compound, space group, method, remark, mixing energy relative to Au8In and Cu8In in the C2/m structure [meV atom⁻¹]
monoclinic Cu4Au4In, Cm, DFT-r2SCAN, doubtful: it includes the strain energy of another functional's geometry, -28.61